Computed values

formula & system & method & remark & E_seg relative to a substitutional site in bulk NiAl (negative if bound) [eV] \\
\hline
Al-site P at the [1-10] symmetric tilt Σ3 (111) grain boundary in CsCl-type NiAl & substituting for Al 1.8 Å from the boundary plane, one solute atom per 0.57 nm² & DFT-r2SCAN & not checked against measurements & -0.61 \\